DFT-PBE run on TiZr4HfN6 (Cm, monoclinic), Se at the N position (SeN) (site 4 of 6), x_Se = 8.33% finished: density of states within about 0.4 eV of the Fermi energy = 0.342 states/eV per atom
vdW-DF run on (11-20)-oriented AlB2-type HfB2 surface, 6.3 Å thick film finished: work function = 4.11 eV [experimental value: HfB2 (P6/mmm): work function 3.6 eV (298 K)]
DFT-r2SCAN run on TaReS2Te2 (Imm2), (110) surface, 10.2 Å film (remark: doubtful: it includes the strain energy of another functional's geometry) finished: surface energy per unit area = 0.46 J/m2
HSE06@PBE run on zinc-blende GaAs (F-43m), (110) surface, 6.1 Å film finished: ionization potential (IP) = 5.39 eV [experimental value: ionisation energy 5.56 eV ((110) face)]
PBE+D3(BJ) run on ordered InSe0.75S0.25 (Cm, monoclinic) finished: theoretical smallest valence-to-conduction band gap at the same k-point = 0.427 eV
PET-OMat-S (machine-learned potential) run on MoTiSe2Te2 (P3m1, trigonal), As at the Te position (AsTe) (next to 3 Ti), 1 of 8 replaced (remark: doubtful: it includes the strain energy of another functional's geometry) finished: energy of substitution = 0.97 eV
DFT-PBE run on half-Heusler TiPtGe (F-43m), (110) surface, 10.6 Å film finished: ionization potential (IP) = 4.28 eV
rSCAN run on (110)-oriented NiMo surface (P4/mmm, tetragonal), 5.5 Å thick film finished: density of states within about 0.2 eV of the Fermi energy = 1.065 states/eV per atom
DFT-PBEsol run on ScAlN2 (P3m1) finished: formation enthalpy = -1.55 eV atom⁻¹
DFT-PBE run on AlIn2P2Sb (P3m1, trigonal), Ru at the In position (RuIn) (site 3 of 4), 1 of 12 replaced (remark: doubtful: the moment doesn't fit the electron count, so bands are partly filled on this k-mesh) finished: total spin magnetic moment of the cell = 0.627 μ_B, max. atomic spin moment m_s = 0.281 μ_B
RPBE run on hcp Ca (remark: doubtful) finished: density of states within about 0.4 eV of the Fermi energy = 1.294 states/eV per atom
DFT-PBEsol run on 6R-CaSi2 (R-3m), (11-20) surface, 7.7 Å film finished: surface energy per unit area = 1.00 J/m2
DFT (LDA) run on Mo2ZrTiO8 (C222) finished: density of states within about 0.4 eV of the Fermi energy = 0.509 states/eV per atom, spin polarization near the Fermi level = 46.30 %, max. atomic spin moment m_s = 1.237 μ_B
DFT-r2SCAN run on (100)-oriented Ir2TaZrSi2 surface (Pmn21, orthorhombic), 5.8 Å thick film finished: density of states within about 0.2 eV of the Fermi energy = 0.780 states/eV per atom
DFT-r2SCAN run on fcc La (Fm-3m), Li substituting for La, 1 in 27 (remark: doubtful: the cells may differ in a second way, such as a distortion that only some of them made, so their differences needn't come from the stated change) finished: density of states within about 0.4 eV of the Fermi energy = 1.487 states/eV per atom
DFT-r2SCAN run on Lu2Y2La2O9 (P3m1, trigonal), N at the O position (NO) (next to 3 La and 1 Lu), 1 of 27 replaced finished: total spin magnetic moment of the cell = 1 μ_B, max. atomic spin moment m_s = 0.556 μ_B
PET-MAD-S 1.6+D3(BJ) (machine-learned potential) run on MoWS2Se2 (Pm, monoclinic) finished: incompressibility = 52 GPa
DFT-PBEsol run on AlTi (Pmmm, orthorhombic), Ga at the Al position (GaAl) (next to 7 Al and 5 Ti), 1 of 12 replaced finished: density of states within about 0.4 eV of the Fermi energy = 0.978 states/eV per atom
DFT-PBEsol run on (10-10)-oriented GeTe surface (P63/mmc, hexagonal), 18.4 Å thick film finished: work function = 4.44 eV [experimental value: GeTe (R3m): work function 4.8 eV (2e+20 carriers per cm³, p-type, from Al-Al2O3-GeTe junction, tunnelling)]
rev-vdW-DF2 run on (001)-oriented orthorhombic SnCa2 surface, 14.4 Å thick film finished: theoretical energy band gap = 0.00 eV [experimental value: bulk SnCa2 (Pnma): band gap 0.9 eV (298 K, from conductivity slope or optical absorption edge, not stated which)]
HSE06@PBE run on Sn4S5Se3 (P3m1), sheet, 2 layers (remark: doubtful) finished: EA = 4.93 eV
DFT-PBE run on ordered Mg0.8Zn0.2O (R-3m, rhombohedral) finished: cell length a = 3.018 Å, unit-cell parameter c = 36.91 Å
DFT-PBE run on Zn2CdO3 (P3m1, trigonal), neutral O vacancy defect (VO) (site 1 of 6), 36-atom supercell, elemental reference states finished: formation energy E_f = 1.89 eV
DFT (LDA) run on MoNiP2 (P63/mmc, hexagonal), neutral P vacancy defect (VP), calculated in a cell of 32 atoms finished: density of states within about 0.4 eV of the Fermi energy = 0.407 states/eV per atom
PET-MAD-S 1.6 (machine-learned potential) run on Ga5AlSb6 (Cm) finished: incompressibility = 49 GPa
rev-vdW-DF2 run on YScPb (I4/mmm), (100) surface, 9.0 Å film finished: work function = 3.59 eV
vdW-DF-C09 run on SnCa4Sr4Ge3 (Pm, monoclinic) finished: formation enthalpy = -0.77 eV atom⁻¹
DFT-PBE run on CaMgHf2P4 (P4/mmm), neutral Ca interstitial, 32-atom cell, from the pure elements finished: formation energy E_f = 1.06 eV
DFT (LDA) run on Nb4ZrHf3N8 (P-6m2, hexagonal) (remark: doubtful: it includes the strain energy of another functional's geometry) finished: formation enthalpy = -1.78 eV atom⁻¹
PBE+D3 run on (10-10)-oriented Al2Zn surface (P-3m1, trigonal), 12.1 Å thick film finished: work function = 4.23 eV
DFT-PBE run on CdHgSeTe (P3m1), (11-20) surface, 4.5 Å film (remark: doubtful: it includes the strain energy of another functional's geometry) finished: surface energy per unit area = 0.17 J/m2
DFT-r2SCAN run on Sr2TiSnO6 (I4/m), (100) surface, 11.2 Å film finished: EA = 3.37 eV